First-principles data

At the LAK level, MnFeNi6 [P4/mmm] shows a density of states within about 0.2 eV of the Fermi energy of 0.340 states/eV per atom, a spin polarization near the Fermi level of -25.08 % and a maximum local spin moment of 3.626 Bohr magnetons. According to DFT (LDA), a freestanding sheet of ReSSe (in the WSSe lattice) has a density of states within about 0.2 eV of the Fermi energy of 1.042 states/eV per atom. According to revTPSS, ZrPdSe<sub>4</sub> [P2/m, No. 10] (in the ZrPdTe<sub>4</sub> lattice) (remark: doubtful) has a density of states within about 0.2 eV of the Fermi energy of 0.225 states/eV per atom. At the DFT-PBEsol level, hexagonal NbWN2Br2 [P-6m2, hexagonal] shows a density of states within about 0.2 eV of the Fermi energy of 0.748 states/eV per atom. At the DFT-PBE level, NdAuPb [P6<sub>3</sub>/mmc, No. 194] shows a density of states within about 0.2 eV of the Fermi energy of 2.906 states/eV per atom, a spin polarization near the Fermi level of 87.05 % and a maximum local spin moment of 3.709 Bohr magnetons. According to WC, TaNb<sub>3</sub>VN<sub>5</sub> [R3m, No. 160] has a density of states within about 0.2 eV of the Fermi energy of 0.555 states/eV per atom. According to DFT-PBE, MnMoGe<sub>2</sub> [P2<sub>1</sub>, No. 4] (-1% equibiaxial strain in (001)) has a density of states within about 0.2 eV of the Fermi energy of 0.583 states/eV per atom, a spin polarization near the Fermi level of 2.30 %, a maximum local spin moment of 2.574 Bohr magnetons, an E<sub>strain</sub> of 2.969 meV/atom and an avg. in-plane stress (+ = tension) of -3.068 GPa. At the DFT-PBEsol level, MnVO3 [R3c] shows a density of states within about 0.2 eV of the Fermi energy of 0.538 states/eV per atom and a maximum local spin moment of 3.637 Bohr magnetons. At the DFT-r2SCAN level, Si<sub>3</sub>C<sub>2</sub>Ge [Imm2, No. 44] (-4.5% equibiaxial strain in (001), other strain components zero) shows a density of states within about 0.2 eV of the Fermi energy of 0.120 states/eV per atom. According to DFT-PBEsol, V<sub>3</sub>Te<sub>4</sub> [C2/m, No. 12] has a density of states within about 0.2 eV of the Fermi energy of 0.746 states/eV per atom, a spin polarization near the Fermi level of 11.50 % and a maximum local spin moment of 1.617 Bohr magnetons. At the WC+SOC level, fcc Ir [Fm-3m, No. 225] shows a density of states within about 0.2 eV of the Fermi energy of 0.905 states/eV per atom and an average band velocity magnitude at E<sub>F</sub> of 7.469 10⁵ m/s. According to DFT-PBE, Sn<sub>4</sub>Ge<sub>3</sub> [C2/m, No. 12] (-2.4% equibiaxial strain in (010)) has a density of states within about 0.2 eV of the Fermi energy of 0.464 states/eV per atom and an avg. in-plane stress (+ = tension) of -0.984 GPa.